First-principles data

compound, space group, system, theory, result
NbMo3B5, "Cmcm, #63", -, r2SCAN, mass density 8.07 g/cc; formation energy with respect to competing phases 9 meV/atom; density of states at the Fermi energy 0.35 per eV per atom
Sr3GdB3N6, "R-3m, #166", -, r2SCAN, mass density 4.16 g/cc; formation energy with respect to competing phases 105 meV/atom; cohesion energy 5.64 eV atom⁻¹
Na10LiAl11O22, "Cm, #8", -, r2SCAN, formation enthalpy -2.80 eV atom⁻¹
ruthenium monoboride (RuB), "I41md, #109", H interstitial, r2SCAN, binding energy of a single interstitial H atom -0.66 eV; relaxation volume of one H interstitial 2.7 Å³; H-induced change in net cell magnetic moment (one atom added) 0.00 Bohr magnetons
Ba24N8BrF23, "P1, #1", -, r²SCANh, atomic volume 23.0 Å^3/atom
CrMoO4, C2/m, -, r²SCAN+U, G 66 GPa; Young's modulus of elasticity 175 GPa
Ni4Be2Zn2Si, "I4mm, #107", -, r2SCAN, mass density 7.29 g/cc; formation energy with respect to competing phases 85 meV/atom; cohesion energy 4.08 eV atom⁻¹; density of states at the Fermi energy 0.41 per eV per atom
TaNbC2, I41/amd, -, the RPA on formation and cohesion (on r²SCAN's orbitals), formation energy from exact exchange plus RPA correlation (EXX+RPA) -0.70 eV atom⁻¹; cohesive energy in the random-phase approximation 8.01 eV atom⁻¹
NaLaTi2O6, R32, "element: O, temperature: 1200, vacancies: 2", "PET-MAD corrected by r²SCAN, by classical dynamics", log₁₀ of the oxygen self-diffusion coefficient (or its upper limit) from molecular dynamics with a DFT-corrected interatomic potential at 1200 K with 2% of O sites vacant -6.55 cm²/s; log O-ion conductivity (or upper bound) at 1200 K with 2% O vacancies -0.91 log₁₀ of S/cm; activation energy for O diffusion with 2% O vacancies from MD with a DFT-corrected potential 0.52 eV
IrGe2, "Fm-3m, #225", (331) surface plane, r2SCAN, E_surf 1.03 J m⁻²
Zr5Cd2PbB8, "P3m1, #156", -, r2SCAN, atomic volume 13.5 Å^3/atom
Na11Zr24N36, "Cm, #8", -, r2SCAN, mass density 5.10 g/cc; formation energy with respect to competing phases 71 meV/atom; cohesion energy 6.05 eV atom⁻¹; density of states at the Fermi energy 0.20 per eV per atom